## amorphous Al2O3 surface with an OH density of 7.2 nm⁻², reaction Ru(tmm)(CO)3 → Ru(tmm)(CO)2* + CO (Ru(tmm)(CO)3 = tricarbonyl(trimethylenemethane)ruthenium) at a full inhibitor layer of ethanol (bound by EtOH + OH* → C2H5O* + H2O; 5.4 per nm²), surface cell area 1.11 nm², p = 10 Pa
transition-state theory on ωB97M-V//r2SCAN+rVV10 results
remark: not checked against measurements; from a constrained structure, not a true saddle; one patch of a glass that a learned potential made; the slab has a lower form; with estimated vibrations
log10 of the rate constant of the reaction from the adsorbed state in s⁻¹ (250 °C): -30.3

## clean W(110), reaction Mo(CO)6 → Mo(CO)5* + CO* at a full inhibitor layer of butyltrihydroxysilane (bound by Si(nBu)(OH)3 → SiC4H11O3* + ½ H2; 5.4 per nm²), surface cell area 1.48 nm², p = 10 Pa
transition-state theory on optB88-vdW//r2SCAN+rVV10 results
remark: not checked against measurements; a structure isn't fully relaxed; from a constrained structure, not a true saddle; the inhibitors move aside, over an unknown barrier; with estimated vibrations
log10 of the rate constant of the reaction from the adsorbed state in s⁻¹ (250 °C): -72.5

## amorphous HfO2 surface with an OH density of 6.7 nm⁻², reaction [I]* + HfCp(NMe2)3 → NMe2* + [I]Hf(C5H5)(NMe2)2 (HfCp(NMe2)3 = (cyclopentadienyl)tris(dimethylamido)hafnium) at a full inhibitor layer of iodoethane (bound by EtI → C2H5* + I*; 1.7 per nm²), surface cell area 1.19 nm², p = 10 Pa
transition-state theory on optB88-vdW//r2SCAN+rVV10 results
remark: not checked against measurements; from a constrained structure, not a true saddle; one patch of a glass that a learned potential made; with estimated vibrations
log10 of the rate constant of the reaction from the adsorbed state in s⁻¹ (250 °C): -4.0

## amorphous SiO2 with 4.1 OH per nm², reaction O-[C4H12NSi]* + Ru(EtCp)(NC4H4) → O-Ru(NC4H4)* + [C4H12NSi]EtCp (Ru(EtCp)(NC4H4) = (ethylcyclopentadienyl)(pyrrolyl)ruthenium) at a full inhibitor layer of bis(dimethylamino)dimethylsilane (bound by SiMe2(NMe2)2 + H* → SiC4H12N* + C2H7N; 2.1 per nm²), 1.45 nm² cell, gas at 10 Pa
transition-state theory on ωB97M-V//r2SCAN+rVV10 results
remark: not checked against measurements; a higher saddle may lie on the way; from a constrained structure, not a true saddle; one patch of a glass that a learned potential made; the slab has a lower form; with estimated vibrations
log10 of the rate constant of the reaction from the adsorbed state in s⁻¹ (250 °C): -25.5

## clean Ru(0001), reaction Ru(tmm)(CO)3 → Ru(tmm)(CO)2* + CO* (Ru(tmm)(CO)3 = tricarbonyl(trimethylenemethane)ruthenium) at a full inhibitor layer of isopropanol (bound by iPrOH → C3H7O* + ½ H2; 3.8 per nm²), surface cell area 1.57 nm², p = 10 Pa
transition-state theory on rev-vdW-DF2//r2SCAN+rVV10 results
remark: not checked against measurements; from a constrained structure, not a true saddle; the inhibitors move aside, over an unknown barrier; the rate leaves out the wait in a deeper state, so may be far too fast; the top may be a constrained point on the way into the layer; with estimated vibrations
log10 of the rate constant of the reaction from the adsorbed state in s⁻¹ (250 °C): -0.2

## β-Si3N4(0001) surface with OH and NH densities of 6.0 and 6.0 nm⁻², respectively, reaction N-H* + Hf(NMe2)4 → N-Hf(NMe2)3* + HNMe2 (Hf(NMe2)4 = tetrakis(dimethylamido)hafnium) at a full inhibitor layer of bis(dimethylamino)dimethylsilane (bound by SiMe2(NMe2)2 + H* → SiC4H12N* + C2H7N; 2.0 per nm²), less one molecule per cell,, surface cell area 1.50 nm², p = 10 Pa
transition-state theory on optB88-vdW//r2SCAN+rVV10 results
remark: not checked against measurements; an unconfirmed saddle; other bonds change too; the slab has a lower form; with estimated vibrations
log10 of the rate constant of the reaction from the adsorbed state in s⁻¹ (250 °C): -6.1

## pristine (100) surface of TiN, reaction [CH3O]* + Ru(EtCp)2 → EtCp* + [CH3O]Ru(EtCp)* (Ru(EtCp)2 = bis(ethylcyclopentadienyl)ruthenium) at a full inhibitor layer of trimethoxy(phenyl)silane (bound by SiPh(OMe)3 → SiC8H11O2* + CH3O*; 1.1 per nm²), less one molecule per cell,, surface cell area 1.78 nm², p = 10 Pa
transition-state theory on rev-vdW-DF2//r2SCAN+rVV10 results
remark: not checked against measurements; an unconfirmed saddle; its electronic state is in doubt; with estimated vibrations
log10 of the rate constant of the reaction from the adsorbed state in s⁻¹ (250 °C): -12.2

## bare Mo(110), reaction SiMe3Cl → SiC3H9* + Cl* (SiMe3Cl = chlorotrimethylsilane), 1.12 nm² cell, gas at 10 Pa
transition-state theory on rev-vdW-DF2//r2SCAN+rVV10 results
remark: this method missed its lab check on sticking probabilities; with estimated vibrations
log10 of the rate constant of the reaction from the adsorbed state in s⁻¹ (250 °C): 8.7